Simulation summary

At the HSE06 level, LiSr3RuO6 in R-3c shows an ε∞ of 4.23, a n of 2.06, a birefringence δ of 0.010, a reflectivity below the band gap of 0.120 and a clamped-ion polarisability of 18.4 Å³ per formula unit.